rock-salt InN (Fm-3m)
functional: RPA@r2SCAN
E$_f$: 0.11 eV/atom
observed: InN (P63mc): formation enthalpy -17 kJ/mol

SrCa$_7$Ni$_4$ (P1), +4.5% biaxial strain in the (100) plane, other dimensions held
functional: DFT-HSE06
calculated band gap: 0.00 eV

Fr$_2$PdF$_5$ (P4/mmm)
functional: DFT-PBEsol
mean density of states in a window of roughly ±0.2 eV centred on E$_F$: 0.071 states/eV per atom

Cu$_2$CdSnS$_3$Se (Cc)
functional: PET-OMAD-S (machine-learned potential)
S-wave velocity of the polycrystalline material: 1.810 km s⁻¹
Debye temperature (elastic): 218.6 K

CrRuFe$_2$ (P4/mmm)
functional: SevenNet-l3i5 (machine-learned potential)
atomic volume: 11.8 A^3/atom

TaMo$_3$Se$_6$Te$_2$ (P3m1)
functional: HSE06+D3(BJ)
magnetic moment per atom: 0.06 μ_B/atom

Cs$_2$SnF$_6$ (Fm$\bar{3}$m)
functional: DFT-PBEsol
E$_f$: -2.78 eV/atom

RbTlIn$_2$Cl$_4$ (P2/m)
functional: DFT (LDA)
remark: doubtful
hole effective mass m$_h$* harmonically averaged over directions: 0.371 m₀

Mo6RhPd (Pm-3)
functional: OFR2
E$_f$: 0.05 eV/atom

Ca$_3$In$_2$O$_6$ (I4/mmm), at 6 GPa
functional: DFT-r2SCAN
photon energy at which the absorption coefficient reaches 10 μm⁻¹: 4.579 eV
589 nm reflectivity: 11.58 %
n at 589 nm: 2.032
extinction coefficient at 589 nm: 0.000
n at 193 nm: 2.437
extinction coefficient at 193 nm: 0.778

SiN$_2$ (Pa$\bar{3}$), +1.2% biaxial strain in the (001) plane
functional: SCAN+rVV10
remark: doubtful
hole effective mass m$_h$* harmonically averaged over directions: 0.721 m₀

C$_6$H$_9$N$_3$Se$_2$ (P2$_1$)
functional: HSE06+D3(BJ)
calculated band gap: 1.85 eV

Zn3STe2 (C222), -2.25% biaxial strain in the (001) plane, other dimensions held
functional: DFT-PBEsol
strain energy per atom: 10.43 meV/atom
average of the two in-plane principal stresses (tension taken as positive): -3.457 GPa

ScBi$_3$Al$_2$O$_9$ (C2/m)
functional: MACE-MPA-0 (machine-learned potential)
remark: without LO-TO splitting
ω$_{max}$(Γ): 736 cm⁻¹

Ru5RhPt2 (P3m1)
functional: mBEEF
mean density of states in a window of roughly ±0.2 eV centred on E$_F$: 0.996 states/eV per atom

HfIr2Cu (P4/mmm)
functional: PET-MAD-S 1.6 (machine-learned potential)
B$_0$: 236 GPa

BeHgZn3Se5 (C222), ordered C2 structure with 40% unlike-atom pairs
functional: PET-OMat-S (machine-learned potential)
B$_0$: 55 GPa

FeCoNi$_2$ (Pmm2)
functional: vdW-DF-C09
magnetic moment per atom: 1.36 μ_B/atom

HfNiSi3 (P2/m), +1.6% biaxial strain in the (100) plane
functional: SevenNet-l3i5 (machine-learned potential)
atomic volume: 15.0 A^3/atom

Cs$_3$NaS$_4$ (Immm)
functional: DFT-r2SCAN
E$_f$: -1.07 eV/atom

Sc$_2$SbTe (Pmmn)
functional: DFT-r2SCAN
calculated band gap: 0.00 eV

CuSiO$_3$ (Pmma), -2.4% biaxial strain in the (001) plane, other dimensions held
functional: r2SCAN+D3(BJ)
remark: not the ground state; doubtful
hole effective mass m$_h$* harmonically averaged over directions: 2.003 m₀

Fe2Co4Si3Ge (Pmm2), +1% uniaxial strain along [001]
functional: DFT-r2SCAN
magnetic moment per atom: 0.62 μ_B/atom

orthorhombic URe$_2$
functional: rev-vdW-DF2
mean density of states in a window of roughly ±0.4 eV centred on E$_F$: 1.643 states/eV per atom

CaSb$_2$RuO$_6$ (R3)
functional: SevenNet-0 (machine-learned potential)
atomic volume: 14.5 A^3/atom

Ta2Nb9 (C2/m), +4.5% uniaxial strain along [001]
functional: SCAN+rVV10
mean density of states in a window of roughly ±0.4 eV centred on E$_F$: 1.333 states/eV per atom

inverse Heusler Ti$_2$FeGa, +1.2% uniaxial strain along [111]
functional: LDA (VWN)
calculated band gap: 0.00 eV

CaYLi$_2$Pb$_2$ (P$\bar{3}$m1)
functional: DFT-r2SCAN
atomic volume: 25.0 A^3/atom

Nb$_3$Co$_2$NiSi$_3$ (P3m1), +1% uniaxial strain along [0001]
functional: DFT-PBEsol
589 nm reflectivity: 53.58 %
n at 589 nm: 4.884
extinction coefficient at 589 nm: 2.732
n at 193 nm: 1.452
extinction coefficient at 193 nm: 2.624

Sc$_2$InN (R$\bar{3}$m)
functional: MACE-MPA-0 (machine-learned potential)
E$_f$: -1.20 eV/atom

MgCd$_2$Zn$_4$Te$_7$ (R3m), at 4 GPa
functional: DFT-PBEsol
atomic volume: 28.2 A^3/atom

SrGeF$_6$ (Fm$\bar{3}$m)
functional: DFT-r2SCAN
polycrystalline Poisson's ratio ν (Hill average): 0.334